crystal & space group & system & method & result \\
\hline
Sr2IrH5 & I4mm & +1.2% uniaxial strain along [001] & mBEEF & E$_{strained}$ − E$_{unstrained}$ 0.446 meV per atom; uniaxial stress (+ tensile, − compressive) 1.032 GPa \\
MgGe2O5 & Cmcm & - & PET-OMat-S+D3(BJ) (machine-learned potential) & volume per atom 10.9 Å³ per atom \\